Computed values

## LiCu<sub>2</sub>VS<sub>4</sub> in I-4, temperature: 300
Boltzmann equation in PET-OMat (on a structure that the potential relaxed and DFT didn't) results
phonon mean free path at 50% cumulative lattice thermal conductivity at 300 K (BTE, machine-learning potential): 27.7 nm

## BiTeCl in P63mc, temperature: 300
Boltzmann equation in PET-MAD (on a structure that the potential relaxed and DFT didn't) results
phonon mean free path at 50% cumulative lattice thermal conductivity at 300 K (BTE, machine-learning potential): 22.9 nm

## CdTiP<sub>2</sub>O<sub>8</sub> in C2/m, temperature: 300
Boltzmann equation in PET-MAD (on a structure that the potential relaxed and DFT didn't) results
phonon mean free path at 50% cumulative lattice thermal conductivity at 300 K (BTE, machine-learning potential): 3.8 nm

## rutile-type ZnF<sub>2</sub>, temperature: 300
Boltzmann equation in PET-MAD (on a structure that the potential relaxed and DFT didn't) results
phonon mean free path at 50% cumulative lattice thermal conductivity at 300 K (BTE, machine-learning potential): 10.6 nm

## GaAlBiSb in R3m, temperature: 300, grain: 50
Boltzmann equation in PET-MAD (on a structure that the potential relaxed and DFT didn't) results
phonon mean free path at 50% cumulative lattice thermal conductivity at 300 K (BTE, machine-learning potential): 282.6 nm
mean phonon thermal conductivity κ<sub>ph</sub> at 300 K and 50 nm grain size from the Boltzmann transport equation with a machine-learned interatomic potential: 5.2 W m⁻¹ K⁻¹

## PtTiO<sub>4</sub> in I4<sub>1</sub>md, temperature: 300, grain: 20
Boltzmann equation in PET-MAD (on a structure that the potential relaxed and DFT didn't) results
phonon mean free path at 50% cumulative lattice thermal conductivity at 300 K (BTE, machine-learning potential): 54.7 nm
mean phonon thermal conductivity κ<sub>ph</sub> at 300 K and 20 nm grain size from the Boltzmann transport equation with a machine-learned interatomic potential: 4.7 W m⁻¹ K⁻¹

## ZrO<sub>2</sub> in Pbcn, temperature: 300
Boltzmann equation in PET-MAD (on a structure that the potential relaxed and DFT didn't) results
phonon mean free path at 50% cumulative lattice thermal conductivity at 300 K (BTE, machine-learning potential): 10.9 nm

## MgNiF<sub>6</sub> in P312, temperature: 300
Boltzmann equation in PET-MAD (on a structure that the potential relaxed and DFT didn't) results
phonon mean free path at 50% cumulative lattice thermal conductivity at 300 K (BTE, machine-learning potential): 23.5 nm

## La<sub>2</sub>O<sub>2</sub>Se in I4/mmm, temperature: 300
Boltzmann equation in PET-MAD (on a structure that the potential relaxed and DFT didn't) results
phonon mean free path at 50% cumulative lattice thermal conductivity at 300 K (BTE, machine-learning potential): 21.7 nm

## ScGaS<sub>3</sub> in Pmn2<sub>1</sub>, temperature: 300
Boltzmann equation in PET-OMAD (on a structure that the potential relaxed and DFT didn't) results
phonon mean free path at 50% cumulative lattice thermal conductivity at 300 K (BTE, machine-learning potential): 33.9 nm

## ZnCN2 in I-4m2, temperature: 300
Boltzmann equation in PET-MAD (on a structure that the potential relaxed and DFT didn't) results
phonon mean free path at 50% cumulative lattice thermal conductivity at 300 K (BTE, machine-learning potential): 15.4 nm

## Mg4PtO6 in C2/m, temperature: 300, grain: 20
Boltzmann equation in PET-MAD (on a structure that the potential relaxed and DFT didn't) results
phonon mean free path at 50% cumulative lattice thermal conductivity at 300 K (BTE, machine-learning potential): 41.5 nm
mean phonon thermal conductivity κ<sub>ph</sub> at 300 K and 20 nm grain size from the Boltzmann transport equation with a machine-learned interatomic potential: 4.1 W m⁻¹ K⁻¹

## LaZnPO in R-3m, temperature: 300
Boltzmann equation in PET-MAD (on a structure that the potential relaxed and DFT didn't) results
phonon mean free path at 50% cumulative lattice thermal conductivity at 300 K (BTE, machine-learning potential): 57.7 nm

## ordered Ge<sub>0.5</sub>Si<sub>0.5</sub> in F-43m, temperature: 300
Boltzmann equation in PET-OMAD (on a structure that the potential relaxed and DFT didn't) results
phonon mean free path at 50% cumulative lattice thermal conductivity at 300 K (BTE, machine-learning potential): 843.6 nm

## ScAlO<sub>3</sub> in R-3, temperature: 300
Boltzmann equation in PET-MAD (on a structure that the potential relaxed and DFT didn't) results
phonon mean free path at 50% cumulative lattice thermal conductivity at 300 K (BTE, machine-learning potential): 37.4 nm

## RhSbTe in P2<sub>1</sub>3, temperature: 300, grain: 50
Boltzmann equation in PET-MAD (on a structure that the potential relaxed and DFT didn't) results
phonon mean free path at 50% cumulative lattice thermal conductivity at 300 K (BTE, machine-learning potential): 91.7 nm
mean phonon thermal conductivity κ<sub>ph</sub> at 300 K and 50 nm grain size from the Boltzmann transport equation with a machine-learned interatomic potential: 6.7 W m⁻¹ K⁻¹

## half-Heusler TiCoSb, temperature: 300
Boltzmann equation in PET-MAD (on a structure that the potential relaxed and DFT didn't) results
phonon mean free path at 50% cumulative lattice thermal conductivity at 300 K (BTE, machine-learning potential): 84.7 nm

## KNaO in P4/nmm, temperature: 300
Boltzmann equation in PET-MAD (on a structure that the potential relaxed and DFT didn't) results
phonon mean free path at 50% cumulative lattice thermal conductivity at 300 K (BTE, machine-learning potential): 1.6 nm

## RbCaSb in Pnma, temperature: 300
Boltzmann equation in PET-MAD (on a structure that the potential relaxed and DFT didn't) results
phonon mean free path at 50% cumulative lattice thermal conductivity at 300 K (BTE, machine-learning potential): 24.5 nm

## Rb<sub>4</sub>CdP<sub>2</sub> in R-3m, temperature: 300
Boltzmann equation in PET-MAD (on a structure that the potential relaxed and DFT didn't) results
phonon mean free path at 50% cumulative lattice thermal conductivity at 300 K (BTE, machine-learning potential): 13.3 nm

## SrZn2F6 in P-31m, temperature: 300
Boltzmann equation in PET-MAD (on a structure that the potential relaxed and DFT didn't) results
phonon mean free path at 50% cumulative lattice thermal conductivity at 300 K (BTE, machine-learning potential): 11.2 nm

## PbB2O3F2 in P31m, temperature: 300
Boltzmann equation in PET-OMat (on a structure that the potential relaxed and DFT didn't) results
phonon mean free path at 50% cumulative lattice thermal conductivity at 300 K (BTE, machine-learning potential): 11.7 nm

## MgP<sub>2</sub>O<sub>6</sub> in P-31m, temperature: 300
Boltzmann equation in PET-MAD (on a structure that the potential relaxed and DFT didn't) results
phonon mean free path at 50% cumulative lattice thermal conductivity at 300 K (BTE, machine-learning potential): 44.2 nm